Calculated properties

hydroxylated anatase TiO2(001) (4.7 terminal OH nm⁻²), reaction O-H* + GaMe3 → O-GaMe2* + CH4 (first ligand exchange), A = 1.28 nm² per surface cell by transition-state theory on ωB97M-V//r²SCAN+rVV10 (remark: r2SCAN+rVV10 missed its lab check on barriers) => log10 of the rate constant in s⁻¹ from the adsorbed state at 300 °C 6.7, log10 of the rate constant in s⁻¹ from the adsorbed state at 400 °C 7.5
SnF4(001), reaction Sn(C2H5)4* → Sn vacancy + Sn(C2H5)4(g) at a top Sn atom (originally bonded to 6 F), 1.65 nm² cell by r²SCAN+rVV10 (remark: not checked against measurements; a ligand is more a radical than an anion; a state is an ion pair, not a neutral adsorbed molecule; a state may be metastable; its electronic state is in doubt) => energy required for desorption of the etch product 1.04 eV
MgZn7Se8 (space group F-43m), Sb_Mg defect, chemically ordered alloy by r²SCAN with HSE06 band edges (remark: the host's gap may be too narrow) => (+/2+) level relative to the valence band maximum 0.52 eV, (+/2+) level's depth below the conduction band minimum 1.98 eV, (0/+) level relative to the valence band maximum 2.00 eV, (0/+) level's depth below the conduction band minimum 0.49 eV
the aqueous cleavage of the Si-Si bond of Si(OH)3-SiF3 (a cluster model of silicon) by HF, 3 further explicit waters, etchant at 1 mol/L, associative path by LC-ωPBE-D3(BJ)/SMD//B3LYP-D4 (remark: this method missed its lab check; the change with temperature is unreliable) => log10 of the Eyring rate constant per bond (s⁻¹) at 80 °C and 1 M etchant 3.3
monoclinic HfO2 (space group P21/c), Zr on Hf's site next to interstitial Cu, charge 0, spin 1/2, about C1 symmetry, nucleus: Hf with 7 O at 2.04 to 2.25 Å, 3.41 Å from the atom with the most spin by DD-PBE0 on HSE06 geometries (remark: this charge is never the stable one) => net spin within the atom's Voronoi cell 0.012 electrons
bare In0.5Ga0.5As(110), etch step CH3Cl(g) → CH3 (on 1 As) + Cl (on 1 In) (CH3Cl breaking its C-Cl bond), 1.46 nm² cell by rev-vdW-DF2//r²SCAN+rVV10 (remark: not checked against measurements; the alloy is an ordered stand-in) => adsorption energy E_ads before reaction (negative = exothermic) -0.48 eV, E_rxn (product minus isolated reactants) -1.31 eV
reaction of the HF2⁻ anion with Si(GeH3)(OH)2–GeH3 (model compound for SiGe) that cleaves the Si–Ge linkage in water, 4 additional explicit H₂O, etchant at 1 mol L⁻¹, associative reaction path by r²SCAN-D4/SMD//B3LYP-D4 (remark: this method missed its lab check; the change with temperature is unreliable; ωB97M-V's barriers for Ge and SiGe are far above those from measured etch rates) => log10 of the Eyring rate constant per bond (s⁻¹) at 80 °C and 1 M etchant 5.8
ZrCp(NMe2)3 adsorbed on fluorinated monoclinic ZrO2(-111), with 18.0 F per nm², coverage 0.75 × 10¹⁴ cm⁻², molecular state by HSE06-D3//r²SCAN+rVV10 (remark: not checked against measurements; the surface is metastable, as it has a lower form; a bond of the surface opens) => E_ads (negative for stable adsorption) -1.40 eV
amorphous indium zinc oxide with an atomic In:Zn ratio of 1:1, O atom (neighbours Zn at 1.97 Å (which has 4 O), Zn at 2.02 Å (4 O), In at 2.15 Å (5 O), In at 2.32 Å (5 O)), quenched sample no. 5, free of defects, convolved with a 1 eV broadening function, energies calibrated on the observed peak of ZnO by r²SCAN with a full core hole (remark: such values missed their lab check; a learned potential made the glass) => O K-edge XANES onset energy at σ = 0.25 Mb 531.74 eV, O K-edge XAS centroid (528–548 eV) 538.07 eV, location of the 1st of 3 maxima in the O K-edge absorption cross-section 533.3 eV, energy of the 2nd of 3 maxima in the oxygen K-edge X-ray absorption spectrum 537.5 eV, energy of the 3rd of 3 absorption maxima at the oxygen K edge 542.0 eV
amorphous-phase In2O3, In atom (bonded to 5 O and 1 H; to 6 O without the defect; 2.28 Å from the defect) at an O vacancy holding one H (charge +1; as H on metal; the missing O was bonded to 4 In; nearest metals In at 2.2 Å, In at 2.3 Å, In at 2.3 Å, In at 2.6 Å and In at 3.9 Å) by r2SCAN meta-GGA (remark: such values missed their lab check, which had only other elements; a learned potential made the glass) => ¹¹⁵In quadrupolar coupling constant C_Q -220 MHz, EFG asymmetry parameter η 0.51
clean (110)-oriented GaP surface, reaction H2O(g) → OH* + H* (dissociative adsorption; OH goes to the Ga atom and H to the P atom) at two bonded surface atoms (bare Ga and bare P), in-plane supercell area of 1.25 nm² by r²SCAN+rVV10 (remark: charges from the smooth valence density) => effective Bader charge at the TS geometry of the P atom taking part in the reaction -0.73 e, effective Bader charge at the TS geometry of the Ga atom taking part in the reaction 1.08 e, effective Bader charge at the TS geometry of the O atom taking part in the reaction -1.20 e, effective Bader charge at the TS geometry of the H atom taking part in the reaction 0.21 e
adsorbed In2 cluster on an α-cristobalite SiO2(101) slab with areal densities of 2.4 nm⁻² for OSi(CH3)3 and 2.4 nm⁻² for OH, most stable structure located, not reacted with the substrate by r²SCAN+rVV10 (remark: this method missed its lab check; may include a change of the surface itself; an atom lies within the surface; the flat form isn't level) => Eb = (E_slab + n E_atom − E_cluster/slab)/n 0.98 eV
reaction [NbO(C2H3O2)(OH)2(H2O)2](aq) ⇌ [NbO(C2H3O2)(OH)3(H2O)]⁻(aq) + H⁺(aq), ligand, in any protonation state: acetate by r²SCAN-D4/SMD//B3LYP-D4 with no outer waters and a literature proton hydration energy (remark: the same calculation in ωB97M-V/SMD missed its lab check; the method's mean absolute error on like measurements is 4.0 log units) => −log₁₀ Ka (T = 25 °C) 4.3
beta-Si3N4 (space group P63/m), Re on Si's site, charge 0, spin 1/2, about Cs symmetry, nucleus: N with 2 Si at 1.70 to 1.72 Å and 1 Re at 1.89 Å, 1.89 Å from the atom with the most spin by PBEsol on HSE06 geometries => isotropic ¹⁴N hfcc -1.72 MHz, axial part b of the ¹⁴N hyperfine interaction (A∥ = a_iso + 2b) 0.23 MHz, ¹⁴N quadrupole coupling constant e²qQ/h 0.72 MHz, net spin within the atom's Voronoi cell 0.005 electrons
rhombohedral LaAlO3 (space group R-3c), Hf on Al's site next to a vacancy of La, in its lowest form at each charge by DD-r²SCAN (remark: rough, as the host's stress is far from linear; the supercell may bias an open shell's anisotropy; not checked against measurements) => P_min (q = -1, EF at VBM), lowest principal value of the elastic dipole tensor Pij (P > 0 for expansion) 8.2 eV, second-largest principal value of the elastic dipole tensor Pij at q = -1 with the Fermi level at the valence band edge (positive sign for expansion) 24.1 eV, largest principal value of the elastic dipole tensor in charge state -1 with the Fermi level at the VBM (positive for lattice expansion) 25.2 eV
TaN (space group P-62m), Mo_Ta defect, lowest-energy inequivalent site, rich limits bounded by the elemental phases or spontaneous vacancy formation, competing compounds not considered by r2SCAN meta-GGA (remark: not checked against measurements; may not be converged with the cell's size) => heat of solution of bulk molybdenum at the Ta-rich limit 1.79 eV, heat of solution of bulk molybdenum at the N-rich limit -0.90 eV
hydroxylated α-Al2O3(1-102), with 4.1 terminal OH and 4.1 bridging OH per nm², after adsorbing 6.6 HF per nm², reaction HF(g) → HF(surface, split or whole), surface area of 1.22 nm² per cell by r²SCAN+rVV10 (remark: not checked against measurements; a rebuilt layer, which a real surface needn't reach; the starting surface has a lower form) => mean ΔE_rxn from zero up to this coverage -1.98 eV, mean differential reaction energy over the coverage step from 4.9 per nm² to this coverage -1.17 eV
water attack on cluster-modeled SiGe (Ge(SiH3)(OH)2-SiH3) with Ge-Si bond rupture in aqueous solution, +4 explicit H2O, pure H2O, associative by LC-ωPBE-D3(BJ)/SMD//B3LYP-D4 (remark: this method missed its lab check; in ωB97M-V/SMD it lies below a neighboring minimum, so is no barrier from that side) => G_rel of the 1st TS (Ge–O formation with 2-fold H transfer, 25 °C, separated reactants as reference) 88.0 kJ mol⁻¹
polar orthorhombic (Pca21) Hf0.25Zr0.75O2 with Sc on 12.5% of the cation sites and compensating vacancies on 3.12% of the O sites, stress-free, one quasi-random Zr21Hf7Sc4O62 cell, single domain, axis 1 the long one and 3 along the polarization as counted from fluorite by r2SCAN meta-GGA (remark: not checked against measurements) => elastic stiffness C11 313 GPa, elastic stiffness C22 383 GPa, elastic stiffness C33 397 GPa, elastic stiffness C23 129 GPa, elastic stiffness C13 97 GPa, elastic stiffness C12 127 GPa
HfZrO4 (space group Pc), Sc_Hf-Sc_Hf pair, polar orthorhombic phase, Hf and Zr in alternate (001) planes, charge 0, atom: Sc with 7 O at 2.02 to 2.26 Å, part of the defect by r2SCAN meta-GGA => ground-state Bader charge of Sc 2.08 e
reaction AlH3(N(CH3)3)* → AlH3* + N(CH3)3* on Al-terminated Al3Ta(110) precovered with 7.2 Cl per nm², in-plane cell area 1.4 nm² by harmonic transition-state theory on RPBE//rev-vdW-DF2 (remark: the layer has a lower arrangement that the search missed; the surface itself rearranges; may include a further rebuilding of the surface; may be too fast, as any rise to the separated fragments isn't counted; further bonds break past the saddle) => log10 of the reactive sticking probability at 300 °C, assuming no blocking by the layer -10.2
atomic H adsorbed on Co/Si-terminated CoSi(100) precovered with 2.6 acac per nm², 1.56 nm² cell, acac: acetylacetonate by r²SCAN+rVV10//rev-vdW-DF2 (remark: the same calculation in rev-vdW-DF2 missed its lab check on clean surfaces; the slab's lower magnetic state isn't used; the clean surface's cell may differ in width) => shift in adsorption energy vs. the clean surface (positive if weaker) 0.00 eV
HfSiO4 (space group I41/amd), Mn on Hf's site, net spin 4 μB at charge -1 and 5 μB at charge -2 by DD-r²SCAN (remark: from an extrapolated curve; such barriers missed their lab check, and real ones can be far lower) => ΔEb for hole capture, q = -2 (classical, from potential energy curves along the configuration coordinate) 1.62 eV
Ta2Si (space group I4/mcm), freestanding 0.72-nm-thick (100)-oriented thin film, 7 atomic planes thick, silicon outermost on each side by RPBE on rescaled r²SCAN geometries => N(EF) 0.740 states/(eV atom)
Ta (space group Im-3m), Ge randomly substituted for Ta, N_defects/N_sites = 3.0/100 by DFT (PBEsol) => typical nearest-neighbour Ge–Ge separation 4.76 Å, typical dNN(Ge→Ta) 2.80 Å, typical nearest-neighbour Ta–Ta separation 2.81 Å
amorphous indium gallium zinc oxide with an atomic ratio of In:Ga:Zn = 1:3:6, O atom (bonded to 1 In, 1 Ga and 1 Zn at 1.89 to 2.07 Å), no defects, quench #5 by HSE06 on r²SCAN geometries (remark: such values missed their lab check; a learned potential made the glass) => ¹⁷O NMR quadrupolar coupling parameter C_Q 4.11 MHz
a-InGaZnO4 slab with a surface OH concentration of 6.9 per nm², reaction O-H* + SnBr4 → O-SnBr3* + HBr (first ligand exchange), in-plane supercell area of 1.16 nm² by rev-vdW-DF2//r²SCAN+rVV10 (remark: not checked against measurements; one patch of a glass that a learned potential made) => adsorption energy E_ads of the reactant (negative = exothermic) -1.45 eV, reaction energy ΔE at the best site sampled, with reactants and products at infinite separation -0.35 eV
reaction MoCl4(g) + 6 Si2Cl6(g) → MoSi2(s) + 10 SiCl4(g) by ωB97M(2) with measured sublimation enthalpies and rev-vdW-DF2's formation energy of the solid (remark: the same calculation in ωB97M-V missed its lab check) => ΔH_rxn(298 K) -6.09 eV
Sn-O bond breaking by aqueous H2O2 in the SnF3-OSi(OH)3 cluster model of Sn silicate without splitting the etchant's O-O bond, with 3 extra explicit water molecules and 1 M etchant, route where the new group first attaches to the metal by ωB97M-V/SMD//B3LYP-D4 (remark: this method missed its lab check; the metal has fewer neighbors than in many solids, so may react far more easily than its film; the metal may hold too few waters; ωB97M-V's barriers on metals are below measured ones; forms with a further bridge, which can be much lower, were left out) => gas-phase electronic energy term in the Gibbs free energy barrier ΔG‡ at 25 °C 58.3 kJ mol⁻¹, implicit-solvent correction to the activation free energy at 25 °C 13.8 kJ mol⁻¹, zero-point correction to the Gibbs free energy barrier at 25 °C -8.9 kJ mol⁻¹, thermal enthalpy contribution to the Gibbs free energy of activation at 25 °C 2.4 kJ mol⁻¹, entropy correction (-TΔS) to the Gibbs activation energy at 25 °C -4.7 kJ mol⁻¹
amorphous Ga-Zn oxide (Ga:Zn = 1:1), Zn atom (bonded to 4 O; 3.15 Å from the defect) at an O vacancy (charge +2; the missing O was bonded to 2 Ga and 1 Zn; nearest metals Zn at 1.6 Å, Ga at 2.2 Å, Ga at 2.6 Å, Zn at 3.2 Å and Ga at 3.3 Å) by r2SCAN meta-GGA (remark: not checked against measurements; a learned potential made the glass; includes a lasting rearrangement of the glass; without the cell's charged background, about 0.2 eV higher per unit of positive charge; with the core hole its sign may differ) => initial-state contribution to the Zn 1s binding energy shift from the average over Zn atoms in the defect-free film -0.02 eV, ΔEB(Zn 1s, initial state) with respect to the same site in the defect-free cell -0.04 eV
amorphous indium gallium zinc oxide with an atomic ratio of In:Ga:Zn = 3:1:2, Ga atom (bonded to 4 O; 3.43 Å from the defect) at an O vacancy holding one H (charge -1; as H on metal; the missing O was bonded to 1 In and 2 Zn; nearest metals Zn at 1.8 Å, Zn at 2.0 Å, In at 2.1 Å, In at 3.3 Å and Ga at 3.4 Å) by r2SCAN meta-GGA (remark: such values missed their lab check; a learned potential made the glass; it may ionize in a larger cell; metals trap two of the electrons, and in HSE06 such forms are almost never as stable as charge +1) => ⁷¹Ga QCC (C_Q) 22.1 MHz, EFG asymmetry parameter η 0.07
gaseous Nb(NtBu)(NEt2)2, name: (tert-butylimido)bis(diethylamido)niobium by binary-encounter-Bethe (BEB) theory on G0W0 levels//ωB97X-D3(BJ) (remark: not checked against measurements) => total electron-impact ionization cross section at the peak 50.1 Å², electron impact energy at maximum σ_ion 71 eV